Calculated properties

Formula	Space group	Functional	Result	experiment
alpha-LiAlH4	P21/c, No. 14	r²SCAN	G 10.5 GPa; elastic modulus 25.6 GPa; Poisson's ratio σ 0.22; density ρ 0.94 g cm⁻³; inverse volume compressibility 14.7 GPa; universal anisotropy factor AU 0.32	density 917 kg/m³ (298 K)
PbMgCr2O8	P-3m1, No. 164	r²SCAN	m* of holes parallel to the (001) plane 1.6 mₑ; hole effective mass along the c axis 15 mₑ	-
Ag2O3	Fdd2, No. 43	r2SCAN + SOC	valence-band spin-splitting energy 2 meV; spin splitting of the conduction band 27 meV	-
Ba3Sr3ZnIn2	P-62m	r²SCAN	formation enthalpy -0.25 eV per atom	-
CsCuSbSe3	P21/m, No. 11	r2SCAN+rVV10	shortest Cu–Se distance 2.41 Å; shortest Sb–Se distance 2.80 Å; shortest Cs–Se distance 3.58 Å	-
HfNiGa	P-62m	r²SCAN	ε2 at 3 eV excluding the intraband (Drude) term 18; ε2 at 5 eV excluding the intraband (Drude) term 10	-
Ba3Mg2Au4In2	P-3m1, No. 164	r²SCAN	density of states at the Fermi level with spin-orbit coupling 0.58 per eV per atom	-
C12H22Br2	C2/c, No. 15	r2SCAN+rVV10	formation enthalpy -0.13 eV per atom	-
Rb2Ti(IO3)6	R-3	r²SCAN	EFG tensor eigenvalue Vzz for Rb 3.12 ×10²¹ V/m²; EFG asymmetry (Rb) 0.00; magnitude of the Rb quadrupole coupling constant 10.1 MHz; max. NQR freq. (Rb) 5.04 MHz; EFG tensor eigenvalue Vzz for Ti -0.185 ×10²¹ V/m²; EFG asymmetry (Ti) 0.00	-
CaCrO(AsO4)	C2/c, No. 15	r2SCAN+U	magnetic moment 0.00 μB per atom	-
CsAg2Sc3Se6	C2/m, No. 12	r2SCAN+rVV10 shifted to the HSE06 gap	refractive index n at 43° from [100] (λ = 589 nm) 3.06; n (E ∥ b, λ = 589 nm) 3.10; n (λ = 589 nm, E at 22° to c) 3.15	-
Y7MnBr12	R-3, No. 148	r2SCAN+rVV10	EFG tensor eigenvalue Vzz for Mn -0.026 ×10²¹ V/m²; EFG asymmetry (Mn) 0.00; magnitude of the Mn quadrupole coupling constant 0.209 MHz; max. NQR freq. (Mn) 0.063 MHz	-
Sr3Co2IrO9	C2, No. 5	r2SCAN+U	splitting between the top valence band and the next same-spin band 0.00 eV	-
YBiO2Se	P21/m, No. 11	r²SCAN	average partial charge on yttrium by Bader partitioning 2.16 e; average partial charge on bismuth by Bader partitioning 1.79 e; average partial charge on oxygen by Bader partitioning -1.34 e; average partial charge on selenium by Bader partitioning -1.27 e	-
Sc3AuN	R-3c, No. 167	r²SCAN	magnitude of the N quadrupole coupling constant 0.050 MHz; max. NQR freq. (N) 0.038 MHz	-
K2LiAgCl4	Imma, No. 74	r2SCAN+rVV10	electron DOS mass mde 0.43 mₑ; effective DOS Nc (T = 300 K) 7.1e+18 cm⁻³; energy distance from the lowest conduction band to the next 1.49 eV; mh* 3.9 mₑ; mdh* 5.5 mₑ; valence band effective density of states Nv at 300 K 3.2e+20 cm⁻³	-